Calculated properties

Crystal & Space group & System & Method & Calculated widest gap in the density of states around EF [eV] & Calculated energy separation between the highest filled and lowest empty states [eV] & Total spin magnetic moment of the cell [Bohr magnetons] & Highest spin magnetic moment among all atomic sites [Bohr magnetons] & expt. \\
\hline
chalcopyrite AlAgS2 & I-42d & Fe(Al) defect, x_Fe = 10% & HSEsol & 2.029 & 2.029 & 5 & 3.856 & undoped AlAgS2 (chalcopyrite, I-42d): band gap = 3.13 eV \\